DFT results

r2SCAN predicts that Li2Sb (P-62c) (r2SCAN structure) has a Sharvin conductance per unit area through the (0001) plane of 0.243 ×10¹⁵ S/m², a Sharvin conductance per unit area through the (10-10) plane of 0.0361 ×10¹⁵ S/m², a Sharvin conductance per unit area through the (11-20) plane of 0.0370 ×10¹⁵ S/m² and a Sharvin conductance per unit area through the (10-11) plane of 0.181 ×10¹⁵ S/m².
r2SCAN + SOC gives Sc3Cu4Ge4 (Immm) (r2SCAN structure, axes a < b < c) a Sharvin conductance per unit area through the (111) plane of 0.290 ×10¹⁵ S/m².